Computed values

At the optB86b-vdW level, a 4-layer stack of BN in Ab Bc Cb Ba stacking (site order: bottom to top, uppercase = anion) (remark: not checked against measurements) shows a mean electrostatic potential at layer 2's atoms minus layer 1's (from the bottom) of 161.2 mV, a mean electrostatic potential at layer 3's atoms minus layer 2's (from the bottom) of 7.0 mV and a mean electrostatic potential at layer 4's atoms minus layer 3's (from the bottom) of 114.7 mV. At the optB86b-vdW level, a 4-layer stack of MoSe2 in AbA BaB AcA CaC stacking (sites lettered from the bottom, anions in capitals) (remark: not checked against measurements) shows a mean electrostatic potential at layer 2's atoms minus layer 1's (from the bottom) of 8.2 mV, a mean electrostatic potential at layer 3's atoms minus layer 2's (from the bottom) of -50.1 mV and a mean electrostatic potential at layer 4's atoms minus layer 3's (from the bottom) of -10.5 mV. At the r2SCAN+rVV10 level, a stack of α-In2Se3-type Ga2Se3 (fourfold side up), α-In2Se3-type Ga2Se3 (fourfold side down) and α-In2Se3-type Ga2Se3 (fourfold side up) (bottom to top) in AcBbA BcCaB CbAaC stacking (site order: bottom to top, uppercase = anion) (remark: not checked against measurements) shows a mean electrostatic potential at layer 2's atoms minus layer 1's (from the bottom) of -8.2 mV, an electron transfer upward from layer 1 to layer 2 of 0.60 ×10¹² cm⁻², a mean electrostatic potential at layer 3's atoms minus layer 2's (from the bottom) of 33.9 mV and an electron transfer upward from layer 2 to layer 3 of -0.94 ×10¹² cm⁻². According to r2SCAN+rVV10, 4-layer MoS2 with AbA CaC BcB CbC stacking (site order: bottom to top, uppercase = anion) (remark: not checked against measurements) has a mean electrostatic potential at layer 2's atoms minus layer 1's (from the bottom) of 62.7 mV, an electron transfer upward from layer 1 to layer 2 of -1.79 ×10¹² cm⁻², a mean electrostatic potential at layer 3's atoms minus layer 2's (from the bottom) of 55.2 mV, an electron transfer upward from layer 2 to layer 3 of -1.76 ×10¹² cm⁻², a mean electrostatic potential at layer 4's atoms minus layer 3's (from the bottom) of -7.5 mV and an electron transfer upward from layer 3 to layer 4 of 0.10 ×10¹² cm⁻². According to DFT-LDA, a 5-layer stack of WS2 in AbA BcB CbC BaB AcA stacking (sites lettered from the bottom, anions in capitals) (remark: not checked against measurements) has a mean electrostatic potential at layer 2's atoms minus layer 1's (from the bottom) of -66.6 mV, a mean electrostatic potential at layer 3's atoms minus layer 2's (from the bottom) of -0.9 mV, a mean electrostatic potential at layer 4's atoms minus layer 3's (from the bottom) of -77.6 mV and a mean electrostatic potential at layer 5's atoms minus layer 4's (from the bottom) of -90.8 mV. According to rev-vdW-DF2 with spin-orbit coupling, a 6-layer stack of WSe2 in AbA BcB CaC AbA BcB CaC stacking (sites lettered from the bottom, anions in capitals) (remark: not checked against measurements) has a mean electrostatic potential at layer 2's atoms minus layer 1's (from the bottom) of -42.5 mV, a mean electrostatic potential at layer 3's atoms minus layer 2's (from the bottom) of -53.0 mV, a mean electrostatic potential at layer 4's atoms minus layer 3's (from the bottom) of -53.0 mV, a mean electrostatic potential at layer 5's atoms minus layer 4's (from the bottom) of -53.1 mV and a mean electrostatic potential at layer 6's atoms minus layer 5's (from the bottom) of -61.4 mV. According to optB86b-vdW, a 5-layer stack of H-MoTe2 in AbA CaC AbA CaC AbA stacking (sites lettered from the bottom, anions in capitals) (remark: not checked against measurements) has a mean electrostatic potential at layer 2's atoms minus layer 1's (from the bottom) of 60.5 mV, a mean electrostatic potential at layer 3's atoms minus layer 2's (from the bottom) of -49.7 mV, a mean electrostatic potential at layer 4's atoms minus layer 3's (from the bottom) of 49.7 mV and a mean electrostatic potential at layer 5's atoms minus layer 4's (from the bottom) of -60.5 mV. At the rev-vdW-DF2 level, a 3-layer stack of InSe in AbbA BccB CbbC stacking (site order: bottom to top, uppercase = anion) (remark: not checked against measurements) shows a mean electrostatic potential at layer 2's atoms minus layer 1's (from the bottom) of 6.8 mV and a mean electrostatic potential at layer 3's atoms minus layer 2's (from the bottom) of -17.4 mV.